First-principles data

Task: estimate the PBEsol result for trigonal ordered In₀.₅Al₀.₅N (space group P3m1).
Answer: polycrystalline transverse sound velocity 3.728 km s⁻¹ and Debye temperature derived from elastic moduli 528.5 K